Simulation summary

r²SCAN+rVV10//rev-vdW-DF2 gives CH2NH2/CoAl(110) with mixed Al/Co termination (remark: the same calculation in rev-vdW-DF2 missed its lab check; the slab's lower magnetic state isn't used) an E_f [CH4(g)/NH3(g)/H2(g) reference] of 0.44 eV.

r²SCAN gives a Ga atom (bonded to 4 O; 2.89 Å from the defect) at interstitial H (charge -1; as H on metal; nearest metals Ga at 1.6 Å, Zn at 1.8 Å, Zn at 2.5 Å, Ga at 2.6 Å and Zn at 2.7 Å) in melt-quenched amorphous InGaZnO4 (quench rate 3 K/ps) (remark: such values missed their lab check; a learned potential made the glass; usually not the lowest form at this charge) a C_Q(⁷¹Ga) of -12.5 MHz and a quadrupolar asymmetry of 0.74.

PBEsol (partly with r²SCAN force constants) + T-matrix and Boltzmann transport gives a Cl substitutional on As (Cl_As) in cubic boron arsenide (neutral, 2 unpaired electrons) (remark: the same calculation in r2SCAN missed its lab check; leaves out scattering by the defect's spin or reorientation; from a small supercell, whose images affect the defect strongly) a κ_L at room temperature with 1 × 10¹⁷ defects/cm³ of 1230 W/m·K, a κ_L at room temperature with 1 × 10¹⁸ defects/cm³ of 1060 W/m·K, a lattice thermal conductivity at room temperature for a defect concentration of 1 × 10¹⁹ cm⁻³ of 493 W/m·K, a phonon thermal conductivity at room temperature and a defect density of 1 × 10²⁰ cm⁻³ of 131 W/m·K and a phonon thermal conductivity at room temperature and a defect density of 1 × 10²¹ cm⁻³ of 42.8 W/m·K.

HSE gives a Ga substitutional on Si adjacent to a N substitutional on O (Ga_Si–N_O) in alpha-quartz silica (P3_221) (charge 0, spin 1, about C1 symmetry) a sum of Ga atomic spin populations of 0.00 electrons, a sum of N atomic spin populations of 1.82 electrons, a sum of O atomic spin populations of 0.17 electrons and a sum of Si atomic spin populations of 0.01 electrons.